Computed values

RPBE ΔSCF on r2SCAN+rVV10 geometries predicts that an F atom (bonded to 2 Mo of the surface; one of 2 alike) of reacted SF6 (split into F3S (on O) and 3 × F (on Mo)) on Mo(110), with half a layer of O in threefold hollows (2×1) (coverage 0.89 per nm²) (remark: not checked against measurements; other products may be lower) has a ΔBE(F 1s) vs. F bonded to S in SF6(g) (adsorbate-free surface work function Φ added) of -5.71 eV. rev-vdW-DF2 gives the decomposition of adsorbed RhF to Rh and F adatoms on Rh(111) precovered with 23.8 × 10¹⁴ B atoms/cm² (surface cell area 1.01 nm²) (remark: the layer has a lower arrangement that the search missed; the saddle has no imaginary mode on a rigid slab; the surface itself rearranges; counts from the reactant's rearranged layer) a length of the breaking Rh-F bond in the transition state of 2.67 Å, a net Bader charge of the adsorbate at the transition state of -1.00 e and a ΔE_ZPE‡ for the forward reaction of -0.01 eV. DFT-r2SCAN predicts that a hydrogen–nitrogen defect pair (H_{i}–N_{O}) in hexagonal lanthanum(III) oxide (charge 0, at a 6-fold site of O, C3v symmetry, atom: the defect's H, with 1 N and 3 La as neighbours) has a largest wavenumber from the one-atom partial Hessian (rest of the lattice frozen) of 3279 1/cm, a middle principal Einstein frequency of the atom with the rest of the lattice held fixed of 806 1/cm and an Einstein-oscillator wavenumber ν̃_E for one atom vibrating along its axis of smallest force constant in an otherwise rigid lattice of 792 1/cm. DFT-r2SCAN predicts that an O atom (bonded to 1 In, 2 Ga and 1 Zn; 3.15 Å from the defect) at an O vacancy (charge 0; the missing O was bonded to 2 In and 1 Ga; nearest metals In at 1.7 Å, In at 2.3 Å, Ga at 2.4 Å, Ga at 3.1 Å and Zn at 3.5 Å) in amorphous In-Ga-Zn-O (In:Ga:Zn = 3:1:2) (remark: not checked against measurements; a learned potential made the glass; it may ionize in a larger cell; with the core hole its sign may differ) has an initial-state oxygen 1s core-electron binding energy minus its mean value in the film without defects of 0.02 eV and an initial-state ΔBE(O 1s) vs. the same atom without the defect of 0.28 eV. DFT-r2SCAN predicts that Mo3Ir in Pm-3n (remark: not checked against measurements; the lattice has imaginary phonons at 295 K in one or more functionals) has a specific Sharvin conductance, (001) plane of 0.759 ×10¹⁵ S/m², a specific Sharvin conductance, (110) plane of 0.836 ×10¹⁵ S/m², a specific Sharvin conductance, (111) plane of 0.887 ×10¹⁵ S/m² and a mean ballistic G/A, averaged over all planes of 0.836 ×10¹⁵ S/m². PBE0-D3(BJ)//ωB97X-D3(BJ) gives the gas-phase dissociative ionization e⁻ + AlCl(OH2) → AlCl⁺ + H2O + 2 e⁻ (remark: not checked against measurements) a thermochemical threshold Eth(0 K) of 9.46 eV. DLPNO-CCSD(T)/CBS//B3LYP-D4 plus ωB97M-V/SMD solvation gives the aqueous cleavage of the Si-N bond of Si(OH)3-NHCH3 (a cluster model of SiCN) by HF2⁻ (3 further explicit waters, etchant at 1 mol/L, associative path) (remark: this method missed its lab check; the change with temperature is unreliable; ωB97M-V's Si-N barriers are far below those from measured etch rates) a per-bond log10 TST rate (rate in s⁻¹) for 1 M etchant at T = 80 °C of 6.7. LAK on r2SCAN geometries gives a Ga atom (bonded to 4 O; 3.81 Å from the defect) at interstitial H (charge +1; as a hydroxyl; nearest metals Ga at 2.4 Å, Ga at 2.7 Å, Zn at 2.7 Å, Ga at 2.8 Å and Ga at 3.2 Å) in amorphous InGaZnO4 (remark: such values missed their lab check; a learned potential made the glass; includes a lasting rearrangement of the glass) a ⁷¹Ga quadrupolar coupling constant C_Q of 12.2 MHz.